With r²SCAN+rVV10//rev-vdW-DF2, we obtain for the reaction Al(CH3CH(CH2)CH3)(hfac)* → Al(CH3CH(CH2)CH3)* + hfac* on Al/Cu-terminated θ-CuAl2(101) (hfac: hexafluoroacetylacetonate) (remark: this method puts whole depositions too far uphill; the surface itself rearranges) a surface reaction energy ΔE, each adsorbate in its own cell of 0.83 eV. With PBE0-D3(BJ) on r²SCAN+rVV10 geometries, we obtain for the reaction Hf-O + HCl → Hf-Cl + H-O of one molecule with one Hf-O bond in amorphous Hf2Si2O5N2 (at one 1.97 Å bond picked as typical, with the attacked Hf bonded to 4 O and 2 N, and the leaving O to 2 Hf at an angle of 132° to the bond) (remark: the same calculation in r2SCAN+rVV10 missed its lab check on reaction energies; a learned potential made the glass; other bonds change too; the search is unsure in glasses with a metal; the molecule falls apart with no barrier; the attacked bond doesn't fully break) a reaction energy relative to the gas-phase molecule and the pristine glass (negative = exothermic) of 0.25 eV. Calculations on the etch step (*Ge)SiHCl2 → *GeH + SiCl2(g) (SiCl2 leaving) on H-Ge(111) surface with each top Ge atom singly terminated (computational cell spanning 1.25 nm² in the surface plane) with RPBE//r²SCAN+rVV10 (remark: r2SCAN+rVV10 missed its lab check on desorption) yield a reaction energy for infinitely separated products of 1.27 eV. Calculations on the etch step *Ru + *F → RuF(g) (the Ru is an adatom, and takes F from the terrace) on RuAl(110) with 1.0 F per nm² on its terrace (simulation cell with a 1.00 nm² cross-section parallel to the surface) with r²SCAN+rVV10 (remark: not checked against measurements; its electronic state is in doubt; r2SCAN+rVV10's magnetism here may be an artefact) yield a ΔE$_{rxn}$ (to adsorbed products) of -0.18 eV. With RPBE//r²SCAN+rVV10, we obtain for the etch step (*O)SiF3 + HCl(g) + NH3(g) → *OH + NH3(g) + SiClF3(g) (HCl breaking the last Si-O back bond, with NH3 as the proton's relay; once the site has reacted with 1 HF) on hydroxylated α-quartz SiO$_{2}$(0001) (9.7 geminal silanols/nm²) (computational cell spanning 1.44 nm² in the surface plane) (remark: not checked against measurements) an energy of the separated products relative to the separated reactants of -0.60 eV, a reaction energy ΔE$_{r}$ (free reactants to adsorbed products, desorption excluded) of 0.26 eV and a combined desorption energy of the two volatile products of -0.87 eV. With optB88-vdW//rev-vdW-DF2, we obtain for the reaction H2O* → OH* + H* on Si-terminated MnP-type RhSi(011) (axes b < a < c) precovered with 12.6 Si per nm² (1.58 nm² cell) (remark: not checked against measurements; the surface itself rearranges; the layer rearranges into a higher form than its reference, and a lower one may exist; the search may have missed a lower arrangement of the layer) a surface reaction energy ΔE, each adsorbate in its own cell of -1.13 eV. Calculations on the reaction Al(hfac)I2* → Al(hfac)I* + I* on Al/Cu-terminated η2-CuAl(001) (axes b < c < a) (hfac: hexafluoroacetylacetonate) with optB88-vdW//rev-vdW-DF2 (remark: this method puts whole depositions too far uphill) yield a surface reaction energy ΔE, each adsorbate in its own cell of -0.86 eV. Calculations on the decomposition of surface-bound SiHF$_{3}$ to surface-bound SiHF$_{2}$ and fluorine adatom on Rh(100) with optB88-vdW//rev-vdW-DF2 (remark: not checked against measurements) yield a surface reaction energy ΔE, each adsorbate in its own cell of 0.41 eV.